{"formula": "Rh₄NiRuAl₆", "sg": "I4/mmm", "xc": "PET-OMat-S (machine-learned potential)", "E_form [eV/atom]": -0.95}